DFT results

crystal; symmetry; system; theory; remark; N↑ − N↓ summed over all O atoms [electrons]; N↑ − N↓ summed over all Pt atoms [electrons]; N↑ − N↓ summed over all Si atoms [electrons]
quartz (silica); P3221; Pt interstitial, charge state -1, total spin 1/2, approximate point group C1; r2SCAN on HSE06 geometries; this charge is never the stable one; 0.39; 0.55; 0.07